compound; case; method; remark; result
aminated m-HfO2(001) (3.8 μ-NH2 nm⁻², 3.8 μ-OH nm⁻²); "surface Hf atom (bonded to 5 O and N, and to Cl of the adsorbate; 1.2 Å below the adsorbate-free surface's top heavy atom) beside reacted SiMe3Cl (split into C3H9Si (on N) and Cl (on Hf)), at a coverage of 0.95/nm²"; HSE06 ΔSCF on r²SCAN+rVV10 geometries; "its lab check passed, but had no case like this; the surface is metastable, as it has a lower form; other products may be lower; less sure for a transition metal in a compound"; core-level Hf 4f7/2 binding-energy shift (relative to the substrate's own line) -0.25 eV
amorphous SiO2 with 4.1 OH groups/nm²; "Hf atom (in C3H8HfN; bonded to N, and to 4 O of the surface) of the adsorbed product of the step O-H* + (O)2Hf(NEtMe)2* → (O)3Hf(NEtMe)* + HNEtMe (earlier: Hf(NEtMe)4 binds at O-H and loses NEtMe as HNEtMe, then the grafted group loses NEtMe as HNEtMe to another O-H), at a coverage of 0.69/nm²"; HSE06 ΔSCF on r²SCAN+rVV10 geometries; "not checked against measurements; one small patch, and a learned potential made the glass; the surface is metastable, as it has a lower form; the product may have lower forms; less sure for a transition metal in a compound"; core-level Hf 4f7/2 binding-energy shift (relative to Hf bonded to 4 N in gaseous Hf(NEtMe)4) 2.35 eV
clean (10-10)-oriented GaN surface; "Hf atom (in C6H18HfN3; bonded to 3 N, and to 2 N of the surface) of the adsorbed product of the step Hf(NMe2)4 → Hf(NMe2)3* + NMe2*, at a coverage of 1.01/nm²"; r²SCAN ΔSCF on r²SCAN+rVV10 geometries; "not checked against measurements; the product may have lower forms; less sure for a transition metal in a compound"; "core-level Hf 4f7/2 binding-energy shift (relative to Hf bonded to 4 N in gaseous Hf(NMe2)4) 1.10 eV; initial-state part of the Hf 4f7/2 shift (relative to Hf bonded to 4 N in gaseous Hf(NMe2)4) 2.55 eV; final-state (screening) part of the Hf 4f7/2 shift (relative to Hf bonded to 4 N in gaseous Hf(NMe2)4) -1.45 eV"
amorphous Ta2O5 with 4.7 OH per nm²; "Hf atom (in Cl2HHfO; bonded to O and 2 Cl, and to 3 O of the surface) of the adsorbed product of the step O-HfCl3* + H2O → O-HfCl2(OH)* + HCl (earlier: HfCl4 binds at O-H and loses Cl as HCl), coverage 0.79 per nm²"; r²SCAN ΔSCF on r²SCAN+rVV10 geometries; "not checked against measurements; one small patch, and a learned potential made the glass; the surface is metastable, as it has a lower form; the product may have lower forms; less sure for a transition metal in a compound"; "core-level Hf 4f7/2 binding-energy shift (relative to Hf bonded to 4 Cl in gaseous HfCl4) -2.57 eV; initial-state part of the Hf 4f7/2 shift (relative to Hf bonded to 4 Cl in gaseous HfCl4) -1.59 eV; final-state (screening) part of the Hf 4f7/2 shift (relative to Hf bonded to 4 Cl in gaseous HfCl4) -0.98 eV"
hydroxylated β-Ga2O3(010) at a terminal OH coverage of 5.8 nm⁻² and a bridging OH coverage of 5.8 nm⁻²; "Hf atom (in C9H24HfN3; bonded to 3 N, and to 3 O of the surface) of the adsorbed product of the step O-H* + Hf(NEtMe)4 → O-Hf(NEtMe)3* + HNEtMe, at a coverage of 0.73/nm²"; PBEsol ΔSCF on r²SCAN+rVV10 geometries; "not checked against measurements; the product may have lower forms; less sure for a transition metal in a compound"; core-level Hf 4f7/2 binding-energy shift (relative to Hf bonded to 4 N in gaseous Hf(NEtMe)4) -0.21 eV
clean Si-Co-Si trilayer-terminated CoSi2(111); Hf atom (bonded to 4 Cl, and to Co and 2 Si of the surface) of intact adsorbed HfCl4, at a coverage of 0.91/nm²; r²SCAN ΔSCF on r²SCAN+rVV10 geometries; "not checked against measurements; at best metastable, as a reacted form is lower; less sure for a transition metal in a compound"; "core-level Hf 4f7/2 binding-energy shift (relative to Hf bonded to 4 Cl in gaseous HfCl4, after adding the adsorbate-free surface's work function) -2.94 eV; initial-state part of the Hf 4f7/2 shift (relative to Hf bonded to 4 Cl in gaseous HfCl4, after adding the adsorbate-free surface's work function) -0.16 eV; final-state (screening) part of the Hf 4f7/2 shift (relative to Hf bonded to 4 Cl in gaseous HfCl4, after adding the adsorbate-free surface's work function) -2.78 eV"
Si(100)-(2×1), with one OH and one H on each dimer, and every OH on the same side of the row; Hf atom (bonded to 4 I, and to O of the surface) of intact adsorbed HfI4, coverage 0.85 per nm²; HSE06 ΔSCF on r²SCAN+rVV10 geometries; "not checked against measurements; less sure, as electrons probably drifted into a level that the hole pulls down; less sure for a transition metal in a compound"; core-level Hf 4f7/2 binding-energy shift (relative to Hf bonded to 4 I in gaseous HfI4) -1.71 eV
clean α-Al2O3(0001) surface; Hf atom (bonded to 4 I, and to 3 O of the surface) of intact adsorbed HfI4, at a coverage of 0.73/nm²; r²SCAN ΔSCF on r²SCAN+rVV10 geometries; "not checked against measurements; at best metastable, as a reacted form is lower; less sure for a transition metal in a compound"; "core-level Hf 4f7/2 binding-energy shift (relative to Hf bonded to 4 I in gaseous HfI4) -0.82 eV; initial-state part of the Hf 4f7/2 shift (relative to Hf bonded to 4 I in gaseous HfI4) -0.11 eV; final-state (screening) part of the Hf 4f7/2 shift (relative to Hf bonded to 4 I in gaseous HfI4) -0.71 eV"
bare Rh(111); Hf atom (bonded to 4 N, and to 3 Rh of the surface) of intact adsorbed Hf(NMe2)4, coverage 1.01 per nm²; r²SCAN ΔSCF on r²SCAN+rVV10 geometries; "not checked against measurements; less sure for a transition metal in a compound"; "core-level Hf 4f7/2 binding-energy shift (relative to Hf bonded to 4 N in gaseous Hf(NMe2)4, after adding the adsorbate-free surface's work function) 0.11 eV; initial-state part of the Hf 4f7/2 shift (relative to Hf bonded to 4 N in gaseous Hf(NMe2)4, after adding the adsorbate-free surface's work function) 2.30 eV; final-state (screening) part of the Hf 4f7/2 shift (relative to Hf bonded to 4 N in gaseous Hf(NMe2)4, after adding the adsorbate-free surface's work function) -2.19 eV"
TiN(111) covered by 2/3 ML O + 1/3 ML OH, both on the N sites that continue the bulk lattice; Hf atom (bonded to 4 Cl, and to O of the surface) of intact adsorbed HfCl4, at a coverage of 1.08/nm²; RPBE ΔSCF on r²SCAN+rVV10 geometries; "not checked against measurements; an idealized termination; less sure for a transition metal in a compound"; core-level Hf 4f7/2 binding-energy shift (relative to Hf bonded to 4 Cl in gaseous HfCl4, after adding the adsorbate-free surface's work function) -3.91 eV
clean β-Si3N4(10-10) surface; "Hf atom (in Cl2Hf; bonded to 2 Cl, and to 3 N of the surface) of reacted HfCl4 (split into Cl2Hf (on N and Si) and 2 × Cl (on Si)), at a coverage of 0.76/nm²"; r²SCAN ΔSCF on r²SCAN+rVV10 geometries; "not checked against measurements; other products may be lower; less sure, as electrons probably drifted into a level that the hole pulls down; less sure for a transition metal in a compound"; "core-level Hf 4f7/2 binding-energy shift (relative to Hf bonded to 4 Cl in gaseous HfCl4) -1.35 eV; final-state (screening) part of the Hf 4f7/2 shift (relative to Hf bonded to 4 Cl in gaseous HfCl4) -1.55 eV"
clean Ru(0001) surface; "Hf atom (in C10H10ClHf; bonded to 10 C and Cl, and to 3 Ru of the surface) of reacted HfCp2Cl2 (split into C10H10ClHf (on Ru) and Cl (on Ru)), at a coverage of 0.99/nm²"; PBEsol ΔSCF on r²SCAN+rVV10 geometries; "not checked against measurements; other products may be lower; less sure for a transition metal in a compound"; core-level Hf 4f7/2 binding-energy shift (relative to Hf bonded to 2 Cl and 10 C in gaseous HfCp2Cl2, after adding the adsorbate-free surface's work function) -1.29 eV
Si0.5Ge0.5(100), with OH on each dimer's Si and H on its Ge, on alternate sides of the row; "Hf atom (in Cl3Hf; bonded to 3 Cl, and to O of the surface) of the adsorbed product of the step O-H* + HfCl4 → O-HfCl3* + HCl, coverage 0.82 per nm²"; HSE06 ΔSCF on r²SCAN+rVV10 geometries; "not checked against measurements; one random arrangement of the alloy; the product may have lower forms; less sure, as electrons probably drifted into a level that the hole pulls down; less sure for a transition metal in a compound"; core-level Hf 4f7/2 binding-energy shift (relative to Hf bonded to 4 Cl in gaseous HfCl4) -2.28 eV